Calculated properties

At the DFT-PBEsol level, orthorhombic magnesium zinc fluoride (Mg3ZnF8) [#44] shows a density of 3.623 g/cm³, a mean distance to the nearest neighbour of 1.992 Å, a lattice constant a of 6.576 Å, a lattice constant b of 6.576 Å and a lattice constant c of 12.31 Å.
At the DFT (r2SCAN) level, hexagonal titanium cobalt tin silicide (Ti3Co3SnSi2) [#189] shows a density of 6.551 g/cm³, a mean distance to the nearest neighbour of 2.390 Å, a lattice constant a of 6.083 Å, a lattice constant c of 3.918 Å and a mean distance from the Sn site to its 9 nearest neighbours of 2.640 Å.
According to DFT-PBE, cubic intermetallic Ag2CoBi [#225] has a density of 10.36 g/cm³, a mean distance to the nearest neighbour of 2.931 Å, a lattice constant a of 6.769 Å and a mean distance from the Bi site to its 8 nearest neighbours of 2.931 Å.
According to DFT-PBE, Pd2InSb [Pmma] has a density of 9.537 g/cm³, a mean distance to the nearest neighbour of 2.737 Å, a lattice constant a of 5.257 Å, a lattice constant b of 5.265 Å, a lattice constant c of 5.654 Å and a mean distance from the Pd site to its 7 nearest neighbours of 2.859 Å.